DFT results

Compound	System	Theory	Aluminum–oxygen distance for the bond that the reaction forms [Å]	Al-O MBO (bond formed on reaction)
product complex of the gas-phase ligand exchange Rh(acac)(cod) + AlH(CH3)2 → RhH(cod) + Al(acac)(CH3)2	singlet; acac: acetylacetonate, cod: 1,5-cyclooctadiene	ωB97X-D3(BJ)	1.87	1.34
reactant complex of the gas-phase ligand exchange Rh(C2H4)2(acac) + AlCl3 → Rh(C2H4)2Cl + Al(acac)Cl2	singlet; acac: acetylacetonate	ωB97X-D3(BJ)	1.82	0.65